Computed values

We ran hybrid DFT (HSE06) on TiCoNiZn intermetallic in #216 and found that its computed band gap is 0.00 eV.
When Al2Ag2S3Te in #5 (uniaxial [001] strain of -0.8%) is calculated with evGW0@r2SCAN, the computed smallest direct gap is 2.908 eV.
We ran PBE0-1/3 on Ir8Te5S7 in P1 (-2.4% biaxial strain in the (001) plane) and found that its onset of strong absorption (10 per μm) is 2.302 eV, its reflectance at 589 nm is 41.23 %, its refractive index at 589 nm is 4.581, its extinction coefficient at 589 nm is 0.173, its refractive index at 193 nm is 2.238 and its extinction coefficient at 193 nm is 2.446.
We ran DFT (LDA) on TiReSe4 (titanium rhenium selenide) in #164 (remark: doubtful: it includes the strain energy of another functional's geometry) and found that its formation energy is -0.56 eV/atom.
We ran DFT (PBEsol) on AuAg2Sn4 in C2/m (+3% biaxial strain in the (001) plane) and found that its density of states within about 0.2 eV of the Fermi level is 0.425 states/eV per atom, its energy relative to the unstrained cell is 11.65 meV/atom and its mean in-plane stress, positive in tension is 2.507 GPa.
We ran hybrid DFT (HSE06) on Pd6Co in C2/m and found that its magnetic moment is 0.63 μB/atom.
When Ti2CoPt2Si4 in P-3m1 is calculated with MACE-MPA-0 (machine-learned potential), the bulk modulus is 170 GPa.
We ran r2SCAN+D3(BJ) on Cs3RbK2BiAs in P3m1 (remark: doubtful: it includes the strain energy of another functional's geometry) and found that its formation energy is -0.48 eV/atom.